r2SCAN gives missing O atom with N added, near the boundary of amorphous Al2O3 on amorphous InGaZnO4 (depth in a-Al2O3 = 5.1 Å, relative to interface 2) (remark: one site in one model; a metastable level in HSE06; the glass itself may hold the carrier; the defect moves or rebonds away from this site; includes a wider rearrangement of the stack; an unsure charge correction; the same calculation in HSE06 missed its lab check) a (+3/+2) charge transition level above the VBM of amorphous InGaZnO4 of 0.94 eV.

HISS gives missing O atom with N added, near the boundary of amorphous SiO2 on amorphous InGaZnO4 (depth in a-InGaZnO4 = 6.3 Å, relative to interface 2) (remark: one site in one model; includes a wider rearrangement of the stack; an unsure charge correction; its depth differs with its charge; the same calculation in HSE06 missed its lab check) a (+5/+4) charge transition level above the VBM of amorphous InGaZnO4 of 1.98 eV and a (+4/+3) charge transition level above the VBM of amorphous InGaZnO4 of 2.46 eV.

HISS predicts that extra O atom at an interstitial site near the amorphous HfO2/amorphous InGaZnO4 interface (6.1 Å into the amorphous InGaZnO4 from interface 1, bonded to 1 In + 1 O + 1 Zn at charge 0, bonded to 3 Ga + 1 In at charge -2) (remark: one site in one model; the same calculation in HSE06 missed its lab check) has a (0/-2) charge transition level above the VBM of amorphous InGaZnO4 of 2.48 eV.